First-principles data

| crystal | symmetry | case | experiment | functional | remark | result |
|---|---|---|---|---|---|---|
| ZrTiSi2 | Pmn21 | (100) surface, 9.2 Å film | - | DFT-PBEsol | - | work function 3.7 eV |
| triclinic SnSi₂GeO₈ | P1̄ | - | - | DFT-PBEsol | - | mean electronic relative permittivity 3.982; long-wavelength refractive index (mean over directions) 1.996 |
| tetragonal Ti₂Ag | I4/mmm | (101) face, film thickness 11.4 Å | - | EAM (force field) | - | surface energy 1.4 J/m² |
| HfTa2C3 | P-3m1 | (10-10) surface, 8.3 Å film | - | DFT-PBEsol | - | surface energy 4.1 J/m² |
| trigonal SnSi₂ | P3m1 | neutral Sn-on-Si antisite (next to 1 Si and 3 Sn), silicon-rich, 24 atoms/cell | - | MACE-MPA-0 (machine-learned potential) | - | defect formation energy -0.1 eV |
| orthorhombic Cs₄Ag₂SbBi | Amm2 | - | - | DFT (LDA) | doubtful: it includes the strain energy of another functional's geometry | energy of formation -0.3 eV per atom |
| Li4RhH4 | I4/m | - | a = 6.338, c = 4.113 Å (tetragonal, single crystal, single-crystal X-ray diffraction), density 2.707 g/cm³ (tetragonal, single crystal, single-crystal X-ray diffraction) | DFT-PBEsol | - | lattice constant a 6.216 Å; density 2.870 g/cm³; mean distance to the nearest neighbour 1.803 Å; shortest distance between two atoms 1.700 Å |
| wurtzite InSb | P63mc | (11-20) surface, 9.2 Å film | - | DFT-PBEsol | - | surface energy 0.4 J/m² |